DFT results

Calculations on Ti substitution for Hf at the (011) twin boundary in m-HfO$_2$ (charge number 0, interfacial solute concentration of one atom per 1.13 nm^2) with r2SCAN (remark: not checked against measurements) yield an energy change on moving the solute from a substitutional site in bulk HfO$_2$ to the most stable segregation site of -0.42 eV.